First-principles data

Within r²SCAN, intermetallic Mg2CoZnCu2 (C2/m) is found to have a mean Zn–neighbor distance (6 nearest neighbors) of 2.434 Å and a mean Cu–neighbor distance (6 nearest neighbors) of 2.462 Å.
Within r²SCAN, CaZnVO$_{4}$ (#74) is found to have a mean Zn–neighbor distance (6 nearest neighbors) of 2.234 Å.